Calculated properties

monoclinic Pd-Cu-In compound Pd4Cu3In2 in C2/m; r²SCAN; reflectance (450 nm) 51 %; reflectance (550 nm) 61 %; reflectance (633 nm) 66 %; reflectance (650 nm) 67 %
tetragonal Ti-Ni-Al compound TiNi3Al2 in P4/mmm; r²SCAN; reflectance (450 nm) 44 %; reflectance (550 nm) 42 %; reflectance (633 nm) 36 %; reflectance (650 nm) 37 %
HfZrGe in P-62m; r²SCAN; reflectance (450 nm) 38 %; reflectance (550 nm) 62 %; reflectance (633 nm) 59 %; reflectance (650 nm) 59 %
orthorhombic La-Rh-Zn compound La2Rh2Zn in Immm; r²SCAN; reflectance (450 nm) 46 %; reflectance (550 nm) 47 %; reflectance (633 nm) 47 %; reflectance (650 nm) 48 %
tetragonal Ti-Nb-Mo-Zn compound TiNbMoZn in P4mm; r²SCAN; reflectance (450 nm) 57 %; reflectance (550 nm) 54 %; reflectance (633 nm) 57 %; reflectance (650 nm) 58 %
trigonal Y-Mg-Rh compound Y2MgRh3 in P-3m1; r²SCAN; reflectance (450 nm) 39 %; reflectance (550 nm) 53 %; reflectance (633 nm) 61 %; reflectance (650 nm) 62 %
monoclinic calcium scandium tantalum nitride Ca3Sc2TaN6 in C2/m; r²SCAN; reflectance (450 nm) 30 %; reflectance (550 nm) 27 %; reflectance (633 nm) 24 %; reflectance (650 nm) 23 %
monoclinic calcium platinum nitride Ca4PtN in C2/c; r²SCAN; reflectance (450 nm) 25 %; reflectance (550 nm) 28 %; reflectance (633 nm) 37 %; reflectance (650 nm) 41 %
tetragonal Rh5Ca2B2Sb in P4/mbm; r²SCAN; reflectance (450 nm) 44 %; reflectance (550 nm) 51 %; reflectance (633 nm) 48 %; reflectance (650 nm) 47 %
tetragonal nickel tin antimonide Ni9SnSb2 in P4/mmm; r²SCAN; reflectance (450 nm) 46 %; reflectance (550 nm) 60 %; reflectance (633 nm) 66 %; reflectance (650 nm) 67 %
orthorhombic Ba-Cu-In compound BaCuIn4 in Cmcm; r²SCAN; reflectance (450 nm) 66 %; reflectance (550 nm) 69 %; reflectance (633 nm) 72 %; reflectance (650 nm) 73 %
orthorhombic Sc-Mg compound Sc2Mg in Cmcm; r²SCAN; reflectance (450 nm) 56 %; reflectance (550 nm) 59 %; reflectance (633 nm) 60 %; reflectance (650 nm) 60 %
La3YCu2 in Pmc21; r²SCAN; reflectance (450 nm) 57 %; reflectance (550 nm) 64 %; reflectance (633 nm) 63 %; reflectance (650 nm) 63 %
monoclinic Hf-Ag compound HfAg9 in C2/m; r²SCAN; reflectance (450 nm) 66 %; reflectance (550 nm) 65 %; reflectance (633 nm) 65 %; reflectance (650 nm) 65 %
orthorhombic molybdenum nickel silicide MoNiSi in Pnma; r²SCAN; reflectance (450 nm) 49 %; reflectance (550 nm) 54 %; reflectance (633 nm) 54 %; reflectance (650 nm) 55 %
orthorhombic Ca-Ag-Sn compound CaAgSn3 in Cmmm; r²SCAN; reflectance (450 nm) 57 %; reflectance (550 nm) 61 %; reflectance (633 nm) 65 %; reflectance (650 nm) 65 %